Formula & Symmetry & Functional & Result \\
\hline
CsLi3Np2S6 & C2/m & r2SCAN+rVV10 & closest Li–S contact distance 2.38 angstrom; closest Np–S contact distance 2.54 angstrom; closest Cs–S contact distance 3.52 angstrom \\
Sr2Eu2Bi2O & I4/mmm & r2SCAN+rVV10 & closest Eu–O contact distance 2.46 angstrom; closest Sr–O contact distance 2.88 angstrom; closest Sr–Bi contact distance 3.41 angstrom \\
Sc2PuI6 & C2/m & r2SCAN+rVV10 & closest Sc–I contact distance 2.89 angstrom; closest Pu–I contact distance 3.14 angstrom \\
Rb2Mg2HF5 & P4/mmm & r2SCAN & closest Mg–F contact distance 2.03 angstrom; closest Mg–H contact distance 2.03 angstrom; closest Rb–F contact distance 2.87 angstrom \\
CsBeP & C2/m & r2SCAN+rVV10 & closest Be–P contact distance 2.13 angstrom; closest Cs–Be contact distance 3.46 angstrom \\
Na3Cl & P4/mmm & r2SCAN+rVV10 & closest Na–Cl contact distance 2.97 angstrom; closest Na–Na contact distance 3.33 angstrom \\
NiGeIrO6 & P-31c & r2SCAN+U & closest Ge–O contact distance 1.89 angstrom; closest Ir–O contact distance 1.93 angstrom; closest Ni–O contact distance 2.09 angstrom \\
Ra3Fe3TaSi2O14 & P321 & r2SCAN+U & closest Si–O contact distance 1.60 angstrom; closest Fe–O contact distance 1.87 angstrom; closest Ta–O contact distance 1.99 angstrom; closest Ra–O contact distance 2.77 angstrom \\
EuNi2P2 & I4/mmm & r2SCAN & closest Ni–P contact distance 2.28 angstrom; closest Eu–P contact distance 3.03 angstrom \\
AgMgF6 & P-1 & r2SCAN & closest Ag–F contact distance 1.93 angstrom; closest Mg–F contact distance 1.93 angstrom \\
K2MgHf2Se6 & C2/m & r2SCAN+rVV10 & closest Hf–Se contact distance 2.67 angstrom; closest Mg–Se contact distance 2.74 angstrom; closest K–Se contact distance 3.24 angstrom \\
CaLaCo2 & Amm2 & r2SCAN & closest Co–Co contact distance 2.25 angstrom; closest La–Co contact distance 2.96 angstrom; closest Ca–Co contact distance 2.99 angstrom \\